Computed values

Calculations on ScSn2NbO6 (scandium tin niobium oxide) [Amm2] with GGA-PBE yield a formation energy per atom of -2.30 eV atom⁻¹.